Compound & Case & Theory & Remark & log10 of the uptake selectivity for Pt(111) over SiO2 (ratio of rates) at 250 °C & log10 of the uptake selectivity for Pt(111) over SiO2 (ratio of rates) at 350 °C \\
\hline
clean Pt(111) vs. amorphous SiO2 with 4.1 OH/nm² & initial uptake of dichlorobis(cyclopentadienyl)hafnium with no inhibitor, gas-phase precursor at a pressure of 10 Pa & transition-state theory on r²SCAN+rVV10 (no better than guessing on published processes) & this method missed its lab check on sticking probabilities; first steps on ideal surfaces, not a film's selectivity; one patch of a glass that a learned potential made; the reference surface relaxed to a lower form; the slab has a lower form; this approach missed its lab check on selectivity; uptake on Pt(111) may be too high; uptake on SiO2 may be too low & 3.0 & 3.6 \\